{"compound": "bare (111) slab of bixbyite-phase In2O3", "system": "surface In atom (bonded to 5 O, and to O of the adsorbate; 1.0 Å below the adsorbate-free surface's top heavy atom; one of 3 alike) beside reacted H2O2 (split into HO2 (on In) and H (on O)), areal coverage of 0.56 per square nanometer", "method": "HSE06 ΔSCF on r2SCAN+rVV10 geometries", "remark": "its calibration, in a metal, may not carry over; other products may be lower", "In 3d5/2 BE (vs. E_vac of the adsorbate-free surface, one-point calibration to experiment) [eV]": 449.62}
{"compound": "InAs(110) (clean surface)", "system": "surface In atom (bonded to 3 As, and to N of the adsorbate; 0.2 Å below the adsorbate-free surface's top heavy atom) beside the adsorbed product of the step NH3 → NH2* + H* (NH3 dissociates at a bond to H), areal coverage of 0.64 per square nanometer", "method": "HSE06 ΔSCF on r2SCAN+rVV10 geometries", "remark": "its lab check passed, but had no case like this; its calibration, in a metal, may not carry over; the product may have lower forms", "In 3d5/2 BE (vs. E_vac of the adsorbate-free surface, one-point calibration to experiment) [eV]": 448.69}
{"compound": "hydroxylated (0001) slab of wurtzite ZnO (bridging OH: 5.6 nm⁻²)", "system": "In atom (in C2H7InNO; bonded to O and N, and to 2 O of the surface) of the adsorbed product of the step O-In(NMe2)2* + H2O → O-In(NMe2)(OH)* + HNMe2 (earlier: In(NMe2)3 monomer binds at O-H and loses NMe2 as HNMe2), areal coverage of 0.92 per square nanometer", "method": "r2SCAN ΔSCF on r2SCAN+rVV10 geometries", "remark": "its lab check passed, but had no case like this; the slab has an unscreened polarization field; the slab's own field lowers the top's lines by roughly 0.2 eV against the substrate's; its calibration, in a metal, may not carry over; the product may have lower forms", "In 3d5/2 BE (vs. E_vac of the adsorbate-free surface, one-point calibration to experiment) [eV]": 447.43}